* reaction InH₃(g) + e⁻ → InH₂⁻(g) + H(g): r2SCAN-D4//ωB97X-D3(BJ) (remark: not checked against measurements) thermochemical threshold E_th(0 K) 1.62 eV